Calculated properties

Calculations on InGa2Y3N6 (Amm2) with DFT-r2SCAN yield a ρ_calc of 5.600 g cm⁻³, an average distance from each atom to its closest neighbor of 2.161 Å, an a-axis lattice constant of 4.753 Å, a length of lattice vector b of 3.802 Å, a cell parameter along the c axis of 19.86 Å and a mean Y–neighbor distance (5 nearest neighbors) of 2.272 Å. With HISS+SOC, we obtain for an In3BiSe(001) slab (P21/m) (t_film = 9.6 Å) a WF of 4.0 eV. With DFT-HSE06, we obtain for BaGdO2 (R-3m) a computed VBM–CBM gap of 0.0 eV. With DFT-PBEsol, we obtain for MgAlGaSnAs4 (I-4) a K0 of 61 GPa. Calculations on Sr substituting for Ca in CaIrB (C2/m) (1 in 12) with DFT-PBEsol yield an electronic DOS in a window of about ±0.4 eV centered on the Fermi energy of 0.305 states/eV per atom. With DFT-r2SCAN, we obtain for a neutral V(Se) center (site 1 of 2) in MgPb3S2Se2 (Pmm2) (32-atom supercell) a computed widest band gap in the vicinity of the Fermi level of 0.515 eV and a computed HOMO-LUMO gap of 0.515 eV. Calculations on a neutral S(Sn) center in PbSnSTe (P-1) (32-atom supercell) with LC-ωPBE (remark: doubtful: the k-mesh, or the interpolation on it, may be too coarse) yield a computed widest band gap in the vicinity of the Fermi level of 2.828 eV and a computed HOMO-LUMO gap of 2.828 eV. With DFT-HSE06, we obtain for the (010) surface of MgSn2Sb2 (Cmc21) (8.6 Å film) (remark: doubtful: this k-mesh is coarse for a metal) an electron affinity (EA) of 4.3 eV. Calculations on a neutral Mg vacancy (site 2 of 2) in Mg2Cd4HgSe7 (R3m) (42-atom cell, from the pure elements) with DFT-HSE06 (remark: doubtful: it includes the strain energy of another functional's geometry) yield a formation energy E_f of 5.9 eV. Calculations on a neutral V(Zr) center in Sc3Zr (C2/m) (32-atom supercell) with DFT-r2SCAN yield an electronic DOS in a window of about ±0.4 eV centered on the Fermi energy of 1.493 states/eV per atom. With DFT-HSE06, we obtain for a (11-20) thin film of NiAuIn2 (about 8 Å thick, with silver in place of the outermost indium) a WF of 4.4 eV. With DFT-r2SCAN, we obtain for Mn3Ge (P63/mmc) an electronic DOS in a window of about ±0.4 eV centered on the Fermi energy of 0.710 states/eV per atom, a spin polarisation in the vicinity of the Fermi level of -29.54 % and a highest spin magnetic moment among all atomic sites of 3.583 Bohr magnetons. As measured, it has an ordered moment of 2 μB (hexagonal, for Mn, neutron diffraction). Calculations on a freestanding sheet of Po3Bi2 (R-3m) (N = 3 layers) with HSE06+D3(BJ) yield a computed direct band gap of 0.400 eV. With DFT-HSE06, we obtain for Cu3Ag3Sn2 (Pmm2) an electronic DOS in a window of about ±0.4 eV centered on the Fermi energy of 0.213 states/eV per atom. With DFT-r2SCAN, we obtain for a Ni(Co) center (3-fold site) in Mn2Co21B6 (Fm-3m) (1/21 substitution) an a-axis lattice constant of 10.42 Å, a doped-site bond distance d_avg, averaged over the 3 nearest neighbours of 2.059 Å and a change in average atomic volume of 0.244 %. Calculations on a Pd(Ag) center in α′-Ag3In (Pm-3m) (1/24 substitution) with r2SCAN+D3(BJ) (remark: doubtful) yield an electronic DOS in a window of about ±0.4 eV centered on the Fermi energy of 0.305 states/eV per atom. Calculations on a neutral Sc interstitial in Sc5In2Al (I4/mmm) (32-atom cell) with DFT-HSE06 yield an electronic DOS in a window of about ±0.4 eV centered on the Fermi energy of 0.752 states/eV per atom. With DFT-r2SCAN, we obtain for Sc3HfC2S2 (P3m1) an electronic DOS in a window of about ±0.4 eV centered on the Fermi energy of 0.257 states/eV per atom. With r2SCAN+SOC, we obtain for a ZrTiMoPd(110) slab (F-43m) (t_film = 4.5 Å) a WF of 4.0 eV. Calculations on high-temperature Ru2Ge3 with DFT-HSE06 yield a computed widest band gap in the vicinity of the Fermi level of 0.776 eV and a computed HOMO-LUMO gap of 0.776 eV. When it is measured, the band gap is 0.34 eV (tetragonal high-temperature phase, high-temperature phase, gap derived from resistivity, resistivity vs temperature). With DFT-PBEsol, we obtain for Rh4Ni (R-3m) a minimum optical phonon frequency ω_min at the Γ point (imaginary modes negative) of 82.79 cm-1. Calculations on a KMnSbI6(11-20) slab (P312) (t_film = 15.1 Å) with DFT (LDA) (remark: doubtful: it includes the strain energy of another functional's geometry) yield a surface energy of 0.2 J m-2. Calculations on MgMnBi2S4Br2 (C2/m) with PBEsol+DMFT (remark: not the ground state) yield a largest screened d-shell local moment in the paramagnetic phase of 4.806 Bohr magnetons and a largest instantaneous d-electron local moment of 4.827 Bohr magnetons. With DFT-HSE06, we obtain for a neutral Pd(Al) center (12-fold site) in YPdAl5 (P4/mmm) (relative to the pure elements, supercell of 28 atoms) (remark: doubtful: it includes the strain energy of another functional's geometry) a formation energy E_f of -1.6 eV. Calculations on a vanadium-on-Hf substitution in HfSnSe2Te2 (P-3m1) (1/4 substitution) with HSE06+D3(BJ) yield a highest spin magnetic moment among all atomic sites of 1.912 Bohr magnetons. Calculations on ZrCu2Ga (P63/mmc) with SG4 (remark: doubtful: it includes the strain energy of another functional's geometry) yield a heat of formation of -0.4 eV per atom. With DFT (LDA), we obtain for a neutral Cd(Pb) center (site 3 of 3) in Pb3CdSn2Se6 (P1) (relative to the pure elements, supercell of 24 atoms) (remark: doubtful: it includes the strain energy of another functional's geometry) a formation energy E_f of 0.5 eV. Calculations on a Mo3CrC4(100) slab (Imm2) (t_film = 4.3 Å) with DFT-PBEsol yield a WF of 4.3 eV. With DFT-HSE06, we obtain for SrPd2Al (R-3m) an electronic DOS in a window of about ±0.2 eV centered on the Fermi energy of 0.374 states/eV per atom and an average Fermi velocity of 7.911 10⁵ m/s. Calculations on an O(F) center in TlMnAlF6 (P312) (1/18 substitution) with DFT-HSE06 yield a ΔE_sub of 2.6 eV. Calculations on a HfO2(100) slab (Pmn21) (t_film = 5.1 Å) with DFT-HSE06 yield an average distance from each atom to its closest neighbor of 2.015 Å, a vertical distance between the film's topmost and bottommost nuclei of 3.834 Å and a min. internuclear distance of 1.978 Å. Calculations on a Se(O) center (site 2 of 4) in Ga2GeO5 (Pnnm) (1/20 substitution) with DFT-HSE06 yield a computed widest band gap in the vicinity of the Fermi level of 3.205 eV and a computed HOMO-LUMO gap of 3.205 eV.